DFT results

According to rev-vdW-DF2, solid Ga(C9H11F6N2O)(Me)2 (C9H11F6N2O has SMILES CN(C)CCN=C(C=C([O-])C(F)(F)F)C(F)(F)F) (molecular crystal, space group P21/c, 4 formula units per primitive cell, hypothetical packing copied from the In analogue, an ordered model of a disordered crystal) (remark: this method missed its lab check on differences between like compounds; probably too high, as the crystal has no thermal expansion or disorder) has an entropy change from crystal to vapour at 298 K and a pressure of 1 bar of 231 J/(mol K).
According to harmonic transition-state theory on optB88-vdW//rev-vdW-DF2, the dissociation of adsorbed CCHCH2O into adsorbed CCHCHO and H on Co(0001) (remark: the same calculation in rev-vdW-DF2 missed its lab check on barriers) has a log10 of the forward rate constant in s⁻¹ at 200 °C of 5.9, a log10 of the forward rate constant in s⁻¹ at 300 °C of 7.2, a log10 of the forward rate constant in s⁻¹ at 400 °C of 8.1 and a lg(k_rev/s⁻¹) at 300 °C, site-normalised, unit coverages of 3.6.
At the DD-RSH-CAM level, a copper-for-titanium substitution in rutile titanium(IV) oxide (remark: a further charge may be stable; this method missed its lab check) shows a highest stable charge q of 0.00 e and a lowest stable charge state of -2 e.
According to r²SCAN, In (I4/mmm) (body-centred tetragonal structure, in tension along [001], other stresses relaxed) (remark: in r2SCAN the structure is unstable, or nearly so, even before it's strained) has an initial modulus of elasticity of 10.8 GPa.
According to r2SCAN+rVV10, the etch step *MoF2 + *F → MoF3(g) (the Mo is an adatom, and takes F from the terrace) on F-covered Mo(110) (0.9 F atoms per nm² on the terrace) (1.12 nm² cell) (remark: not checked against measurements; the open-shell product is less sure) has an overall energy barrier, desorption included (largest energy rise from any state to any later state) of 4.75 eV.
According to r2SCAN-D4//ωB97X-D3(BJ), the gas-phase ion-pair formation e⁻ + HfCl2(NMe2) → HfCl2⁺ + NMe2⁻ + e⁻ (remark: not checked against measurements) has a thermochemical threshold Eth(0 K) of 11.10 eV.
According to one-shot HSE06 on r2SCAN+rVV10 orbitals and geometries, a free-standing (010) film of 6 cation layers cut from polar orthorhombic (Pca21) HfO2 (polar axis c, with 1 × (O replaced by 2 Cl) on each face per 26 Å² cell) (remark: not checked against measurements; the k-mesh can miss a band edge) has an average ionization potential of the two surfaces of 8.35 eV, an electron affinity averaged over both surfaces of 3.63 eV and a calculated energy gap (counting any surface states) of 4.7 eV.
At the rev-vdW-DF2//r2SCAN+rVV10 level, the reaction Ru(PhEt)(Et-chd) → Ru(PhEt)* + Et-chd* (Ru(PhEt)(Et-chd) = (1-ethyl-1,4-cyclohexadiene)(ethylbenzene)ruthenium) on bare TiN(100) (1.16 nm² cell) (remark: not checked against measurements; other bonds change too) shows a ΔE_rxn (separated reactants → adsorbed products) of -1.82 eV.
At the r²SCAN level, interstitial H in amorphous In-Ga-Zn oxide (In:Ga:Zn = 2:2:1) (charge -1, with H bonded to In at 1.76 Å, In at 1.79 Å, and 2.32 Å from the nearest O) (remark: a learned potential made the glass; this method's wavenumbers just missed their lab check) shows a highest harmonic vibrational frequency of H of 2089 cm⁻¹ and a Bader charge of the hydrogen atom of -0.41 e.
At the HSE06 (relaxed in HSE06) level, chlorine interstitial (Cl_i) in a-In-Ga-Zn-O with In:Ga:Zn = 1:3:6 (at a site where it rests at charge -1 as a chloride ion, with Cl bonded to Zn at 2.43 Å, Ga at 2.51 Å, Zn at 2.79 Å, Fermi level at the conduction band minimum, against ½Cl2) (remark: a learned potential made the glass; not checked against measurements; one site in one model) shows a formation energy in charge state -1 of -0.95 eV.
According to r2SCAN ΔSCF on r2SCAN+rVV10 geometries, an O atom (bonded to C and Hf; one of 4 alike) of intact adsorbed Hf(OiPr)4 on α-cristobalite SiO2(101) with 4.9 single silanols per nm² (coverage 0.61 per nm²) (remark: not checked against measurements; at best metastable, as a reacted form is lower) has a core-level O 1s binding-energy shift (relative to O bonded to C and Hf in gaseous Hf(OiPr)4) of -0.21 eV, an initial-state part of the O 1s shift (relative to O bonded to C and Hf in gaseous Hf(OiPr)4) of 0.35 eV and a final-state (screening) part of the O 1s shift (relative to O bonded to C and Hf in gaseous Hf(OiPr)4) of -0.56 eV.
According to transition-state theory on HSE06-D3(BJ) on r2SCAN+rVV10 geometries, one He atom on free-standing monolayer h-BN with a four-atom hole (one N and its three neighbours) whose 6 rim atoms are replaced by O (remark: not checked against measurements; rough, by a factor of ten or more; no tunnelling) has a log10(rate/s⁻¹) for single-pore barrier crossing from the gas (p = 1 bar, T = 25 °C) of 5.3 and a log10(rate/s⁻¹) for single-pore barrier crossing from the gas (p = 1 bar, T = 400 °C) of 6.4.
According to r2SCAN+rVV10, the etch step (*N)3SiF + HF(g) + NH3(g) → (*N)2SiF2 + *NH + NH3(g) (HF breaking the Si-N back bond, with NH3 as the proton's relay) on Si3N4 (amorphous, surface F: 4.3 nm⁻², surface NH: 4.3 nm⁻²) (at the Si that starts bonded to F at 1.58, N at 1.73, N at 1.77 and N at 1.80 Å, whose 1.80 Å bond breaks, 1.16 nm² cell) (remark: one patch of a glass that a learned potential made; one site of one small amorphous model; the surface is metastable, as it has a lower form) has a position of the slab's highest filled level prior to reaction, with the vacuum level set to zero of -6.24 eV and a lowest unoccupied orbital energy of the initial slab on the absolute vacuum scale of -2.20 eV.
According to LAK on r2SCAN geometries, an H atom (neighbours In at 1.68 Å (which has 3 O); nearest O at 2.36 and 2.58 Å) at an O vacancy holding one H (charge 0; as H on metal; the missing O was bonded to 2 In and 1 Zn; nearest metals In at 1.9 Å, In at 2.3 Å, Zn at 2.4 Å, In at 3.2 Å and Zn at 3.3 Å) in amorphous InGaZnO4 of low density (5.53 g/cm³) (remark: a learned potential made the glass; this form is never the stable one in HSE06) has a s-projected atomic spin population (PAW sphere) of 0.021 electrons.
At the a mean-field microkinetic model on r2SCAN+rVV10//rev-vdW-DF2 (worse than guessing on published processes) level, the IrCp(CO)2/O3/H2 thermal ALD process for Ir on Ir(111) (doses: 10 Pa for 2 s then 100 Pa for 10 s then 100 Pa for 10 s, with 5 s purges) (remark: this model missed its lab check; the precursor already loosens a ligand as it lands; the model has no sink for the precursor's carbon, so any that stays limits growth; no sign that the precursor is stable) shows a maximum ALD window temperature in a 50–400 °C scan of 400 °C.
At the optB88-vdW//rev-vdW-DF2 level, cyclo[CCH(O)CH2CH2CCHCH2CH]* + O* → cyclo[CCH(O)CH2CH2CCHCHCH]* + OH* on Rh(111) (remark: the same calculation in rev-vdW-DF2 missed its lab check) shows an activation energy Ea (reference: reactants adsorbed separately) of 1.39 eV.
According to optB88-vdW//rev-vdW-DF2, CCCHCO on Cu(111) (remark: the same calculation in rev-vdW-DF2 missed its lab check) has a formation energy (gas-phase references: CH4, H2O, H2) of 7.55 eV.
According to HSE06 (relaxed in HSE06), interstitial H in amorphous In-Ga-Zn oxide (In:Ga:Zn = 1:1:4) (156-atom sample no. 2) (remark: a learned potential made the glass; not checked against measurements; the RPA puts such levels lower in energy) has a (+1/-1) transition level below the conduction band minimum (most stable site for each charge state, hydride only for charge -1) of -1.00 eV and an E_CBM − ε(+1/-1), each charge state in its own ground-state site of -0.79 eV.
At the ωB97M-V//ωB97X-D3(BJ) level, the gas-phase reaction Si(CH3)3(N(CH3)2) + Si(NH2)4 → Si(CH3)3(NHSi(NH2)3) + HN(CH3)2 (second reactant: a molecular model of an amino group; surface modeled: silicon nitride) (remark: not checked against measurements) shows a ΔH‡(298 K) relative to separated reactants on the singlet surface of 125.1 kJ mol⁻¹.
At the r2SCAN+rVV10 level, a surface Al atom (bonded to 3 O, and to C of the adsorbate; 0.4 Å above the adsorbate-free surface's top heavy atom) beside reacted GaEt3 (split into C4H10Ga (on Al and O) and C2H5 (on Al)) on clean α-Al2O3(0001) surface (coverage 0.73 per nm²) (remark: other products may be lower) shows a smallest bond length d(Al–O) of 1.70 Å, a largest bond length d(Al–O) of 1.80 Å and a surface–adsorbate Al–C bond length of 2.08 Å.
At the r2SCAN+rVV10 level, Gd-doped polar orthorhombic Hf0.5Zr0.5O2 (Pca2₁) with Gd on 6.25% of cation sites and charge-compensating vacancies on 1.56% of O sites ((001) film at +1% biaxial strain, one quasi-random Hf15Zr15Gd2O63 cell, uniform polarization reversal through the tetragonal structure) (remark: this method missed its lab check; the tetragonal structure is no minimum here, so the path may pass by others; real films switch at far lower fields) shows a homogeneous-switching coercive field from the path's steepest slope, forward of 10.5 MV/cm and an intrinsic switching field from the maximum slope of the energy path, backward of 8.2 MV/cm.
At the RPBE//rev-vdW-DF2 level, SiH2Cl2* decomposition to SiHCl2* + H* over Ni/Si-terminated NiSi(111) with 2.6 atoms/nm² of predeposited silicon (1.16 nm² cell) shows an Ea of the reverse step, with the products adsorbed apart as the reference of 1.24 eV and an ETS relative to the gas-phase reactant of 0.71 eV.
According to ωB97X-D3(BJ), gaseous BCl2I has a μ of 0.08 D.
At the PBE0-D3(BJ)//ωB97X-D3(BJ) level, the gas-phase ion-pair formation e⁻ + Ti(OMe)4 → Ti(OMe)3⁺ + OCH3⁻ + e⁻ (remark: not checked against measurements) shows a thermochemical threshold Eth(0 K) of 9.06 eV.
At the r2SCAN-D4/SMD//B3LYP-D4 with 12 explicit outer waters level, the ligand exchange reaction [Au(H2O)4]³⁺ + C5H7O2⁻ → [Au(C5H7O2)(H2O)3]²⁺ + H2O in water (ligand, in any protonation state: acetylacetonate) (remark: the same calculation in ωB97M-V/SMD missed its lab check; the method's mean absolute error on like measurements is 1.9 log units) shows a log10 of the complex formation constant at 25 °C of 19.7.
At the r2SCAN-D4//ωB97X-D3(BJ) level, the dissociative attachment of a free electron to InBr3 (gas phase, products InBr2⁻ and Br) (remark: not checked against measurements) shows a thermochemical threshold Eth(0 K) of -0.07 eV.
At the PBE0-D3(BJ)/SMD//B3LYP-D4 with no outer waters level, [Pb(NH3)(H2O)5]²⁺ + NH3 = [Pb(NH3)2(H2O)2]²⁺ + 3 H2O (aqueous) (remark: the same calculation in ωB97M-V/SMD missed its lab check; the method's mean absolute error on like measurements is 8.8 log units) shows a log10 of the complex formation constant at 25 °C of 6.1.
At the LAK on r2SCAN geometries level, an O atom (bonded to 3 In and 1 Ga; 3.11 Å from the defect) at interstitial H (charge -1; as H on metal; nearest metals In at 1.9 Å, In at 2.2 Å, In at 2.5 Å, In at 2.6 Å and Zn at 3.2 Å) in amorphous oxide with a metal composition of In:Ga:Zn = 4:1:1 (remark: such values missed their lab check; a learned potential made the glass; usually not the lowest form at this charge; includes a lasting rearrangement of the glass) shows a ¹⁷O quadrupolar coupling constant C_Q of -2.82 MHz.
At the PBEsol level, wurtzite AlN with Ca on 8.33% of the cation sites and Si on 8.33% of the cation sites ((0001) film at +2% biaxial strain, one quasi-random Al40Ca4Si4N48 cell) (remark: the same calculation in r2SCAN+rVV10 missed its lab check) shows a kt2 (electromechanical coupling) of 13.7 %.
According to RPBE//rev-vdW-DF2, SiF3I adsorbed on Si-terminated NiSi2(111) (remark: the same calculation in rev-vdW-DF2 missed its lab check) has an adsorption energy (negative values indicate binding) of 0.16 eV and a ΔEf [HF(g)/SiH4(g)/HI(g)/H2(g) reference] of -3.82 eV.
According to r2SCAN+rVV10, Ca-doped tetragonal (P42/nmc) ZrO2 with Ca on 3.12% of cation sites and compensating vacancies on 1.56% of O sites (clamped to the polar phase's (111) plane at +2% biaxial strain, in its own lowest orientation, one quasi-random Zr31CaO63 cell) (remark: the tetragonal cell is distorted, and is tetragonal only on average) has a density (ρ) of 5.850 g/cm3 and an effective infrared-active mode frequency of 222 cm⁻¹.
According to ωB97M-V/SMD//B3LYP-D4, aqueous-phase scission of the silicon–germanium bond in SiH(GeH3)(SiH3)-GeH3 (a molecular model for SiGe) by HF (3 further explicit waters, etchant at 1 mol/L, associative path) (remark: this method missed its lab check) has a G_rel of the reactant complex (RC) at 25 °C, with the infinitely separated reactants set to zero of 27.8 kJ mol⁻¹, a free energy of intermediate 1 (adduct) at 25 °C with respect to the separated reactants of 81.9 kJ mol⁻¹, a free energy of the second transition state (Si–Ge bond breaking) relative to the isolated reactants at 25 °C of 104.0 kJ mol⁻¹, a ΔG(IM2) relative to isolated reactants (bond cleaved, new group on central atom, T = 25 °C) of 98.3 kJ mol⁻¹ and a Gibbs energy ΔG of the post-reactive complex relative to the reactants at infinite separation (25 °C) of -25.5 kJ mol⁻¹.